perovskite BaTiO3 with 5 Sn for Ti in 8 formula units (one quasi-random cell, stress-free, space group Amm2, pseudocubic axes a ≤ b ≤ c, single domain at 0 K and fixed strain) was studied in PBEsol (remark: the same calculation in r2SCAN+rVV10 missed its lab check), where its mean static permittivity equals 28.1, its static permittivity along a equals 30.2, its static permittivity along b equals 27.0 and its static permittivity along c equals 27.0. the C54 TiSi$_{2}$ (131) twin boundary with interstitial hydrogen (2.74 solutes/nm², a < b < c setting) was studied in r²SCAN, where its shortest H-Ti distance equals 1.88 Å, its shortest H-Si distance equals 2.05 Å, its Bader charge of the H solute equals -0.54 e and its expansion normal to the boundary, relative to the clean one equals 0.06 Å. polar orthorhombic HfO$_{2}$ (space group Pca2_1) with 6.25% of the cations replaced by Y and 6.25% by Nb (stress-free cell, one SQS of composition Hf$_{28}$Y$_{2}$Nb$_{2}$O$_{64}$, uniform +P to -P reversal, polar ↔ spacer layers) was studied in r2SCAN+rVV10 (remark: not checked against measurements), where its energy of the reversed state relative to the start, with the dopants left in place equals -1.4 meV per formula unit and its spontaneous polarization (half the charge switched along c) equals 53.8 μC/cm². An O atom (bonded to 4 In; 3.71 Å from the defect) at an O vacancy (charge +2; the missing O was bonded to 4 In; nearest metals In at 2.4 Å, In at 2.5 Å, In at 2.6 Å, In at 3.1 Å and In at 3.2 Å) in amorphous In-Ga oxide (In:Ga = 3:1) was studied in LAK on r2SCAN geometries (remark: such values missed their lab check; a learned potential made the glass; includes a lasting rearrangement of the glass), where its quadrupole coupling C_Q of ¹⁷O equals -3.62 MHz.